Calculations on an In atom (neighbours O at 2.08, 2.12, 2.16, 2.16 and 2.22 Å; nearest metal Ga at 2.89 Å; 4.59 Å from the defect) at an O vacancy (charge +1; the missing O was bonded to 1 In and 2 Zn; nearest metals Zn at 2.0 Å, In at 2.2 Å, Zn at 2.9 Å, Ga at 3.1 Å and Ga at 3.3 Å) in low-density amorphous InGaZnO4 (5.24 g/cm³) with LAK on r2SCAN geometries (remark: not checked against measurements; a learned potential made the glass; it may ionize in a larger cell; the isotropic part lacks core polarization; this form is never the stable one in HSE06) yield an isotropic hyperfine constant A_iso of ¹¹⁵In of 465 MHz, a ¹¹⁵In hyperfine coupling tensor principal component (smallest in magnitude) of 460 MHz, a middle eigenvalue of the In-115 hyperfine matrix (ordered by magnitude) of 461 MHz and a principal value of A(¹¹⁵In) with the largest magnitude of 473 MHz.